We ran r2SCAN meta-GGA on a Ni₂Zr₂GeSb(1 1 0) slab (I4̄2d, #122) (8.4 Å slab) and found that its density of states within about 0.2 eV of the Fermi level is 0.594 states/eV per atom.
When a FeTa₅(1 1 0) slab (P4/mmm, #123) (9.0 Å slab) is calculated with r2SCAN meta-GGA, the density of states within about 0.2 eV of the Fermi level is 0.946 states/eV per atom, the spin polarisation near the Fermi level is -4.41 % and the largest spin moment on one atom is 2.191 μB.
When a Sn₂Ag₄Ba₃(0 0 1) slab (C2/m, #12) (9.3 Å slab) is calculated with r2SCAN+SOC, the density of states within about 0.2 eV of the Fermi level is 0.685 states/eV per atom.
When the (10-10) surface of MgSn5 (P-62m) (4.9 Å film) is calculated with r2SCAN meta-GGA (remark: doubtful), the density of states within about 0.2 eV of the Fermi level is 0.730 states/eV per atom.